Computed values

Within r²SCAN, ScZrRu (C2/m) is found to have a mean Bader charge (Sc) of 1.35 e, a mean Bader charge (Zr) of 0.92 e and a mean Bader charge (Ru) of -2.27 e.